With transition-state theory on rev-vdW-DF2//r2SCAN+rVV10 (no better than guessing on published processes), we obtain for the initial uptake of HfCl4 after the inhibitor trimethylamine (100 Pa; a full layer wherever it stays) on bare W(110) versus amorphous Si3N4 with 4.3 NH2 and 4.3 NH per nm² (precursor at 10 Pa) (remark: this method missed its lab check on sticking probabilities; first steps on ideal surfaces, not a film's selectivity; one patch of a glass that a learned potential made; the limits are for a further step that takes 1 s or no time; the slab has a lower form; this approach missed its lab check on selectivity; uptake on Si3N4 may be too high; uptake on W(110) is rough) a lower bound on log10(r_uptake on W(110) / r_uptake on Si₃N₄) at 150 °C of -9.7, a lower bound on log10(r_uptake on W(110) / r_uptake on Si₃N₄) at 250 °C of -11.3, a lower bound on log10(r_uptake on W(110) / r_uptake on Si₃N₄) at 350 °C of -12.3, an upper bound for the uptake rate on W(110) relative to that on Si₃N₄, as log10, at 150 °C of -5.0, an upper bound for the uptake rate on W(110) relative to that on Si₃N₄, as log10, at 250 °C of -4.9 and an upper bound for the uptake rate on W(110) relative to that on Si₃N₄, as log10, at 350 °C of -4.8.